Calculated properties

We ran DD-r²SCANH on As1 Ca2 O7 V1 in Cm, no. 8 (+0.5% [100] uniaxial strain) and found that its calculated energy band gap is 6.98 eV.
We ran r²SCAN on Al2 Ba1 O9 Sr2 Zr1 in P-3m1, no. 164 and found that its cell volume per atom is 12.3 A^3/atom.
We ran AM05 on Fe1 V3 in Pm-3n, no. 223 (-1.5% equibiaxial strain in (001)) and found that its average DOS within approximately ±0.2 eV of the Fermi level is 0.785 states/eV per atom, its strain energy E_s is 8.987 meV atom⁻¹ and its average in-plane stress (tensile positive) is -7.953 GPa.
We ran DFT-LDA on Mn1 Ta1 V1 in Imma, no. 74 (remark: doubtful: it includes the strain energy of another functional's geometry) and found that its ΔH_f is -0.22 eV/atom.